[r²SCAN+U] BaNiO3 in Pnma: magnetic moment = 0.0 Bohr magnetons per atom